Q: What does HISS give for CdZn₃Se₃Te (P3m1)?
A: The electron band mass is 0.13 mₑ.

Task: estimate the SOGGA result for InPbClI2 (Cmcm).
Answer: electron band mass 0.39 mₑ

Task: estimate the vdW-DF-C09 result for Ga₂AlInAs₂Sb₂ (C2/m) (remark: doubtful: it includes the strain energy of another functional's geometry).
Answer: enthalpy of formation -0.02 eV atom⁻¹

Q: What does r2SCAN meta-GGA give for a (001)-oriented film of YAgS₂ (about 12 Å thick (on the ordered crystal's own axes))?
A: The theoretical Eg (direct) is 2.216 eV.

Q: What does DFT (PBEsol) give for Bi at the Mn position in MnO (R3̄m) (under -3.6% of biaxial strain in the (0001) plane, 1 in 14) (remark: doubtful)?
A: The ΔE_sub is 3.30 eV.

Task: estimate the HSE06 hybrid DFT result for SrY₂O₄ (Fd3̄m).
Answer: bulk modulus 117 GPa

Q: What does DFT (PBEsol) give for neutral Nb on the Au site in Nb₅Au₂ (I4/mmm) (35-atom cell, Au-rich)?
A: The formation energy is 0.91 eV.

Task: estimate the DFT (PBEsol) result for BaGdO₃ (R3̄c).
Answer: cell length a 6.154 Å, lattice parameter c 14.80 Å, volumetric mass density 7.034 g/cm^3, mean nearest-neighbor separation 2.295 Å and minimum distance between any two atoms 2.199 Å